According to r²SCAN+rVV10, Pt(MeCp)Me3 adsorbed on bare cubic TaN(100), distorted (coverage 0.65 per nm², intact) (remark: partly dissociated, with a bond stretched by over 18%; the thin slab distorts; the surface is metastable, as it has a lower form) has a shortest adsorbate–surface C–Ta distance of 2.32 Å, a shortest adsorbate–surface Pt–Ta distance of 2.65 Å, a shortest adsorbate–surface H–Ta distance of 2.26 Å, a largest change in d(Pt–C) from the free to the adsorbed molecule of 1.592 Å, a largest C-C bond length change upon adsorption of -0.059 Å and a largest change in d(C–H) from the free to the adsorbed molecule of 0.026 Å.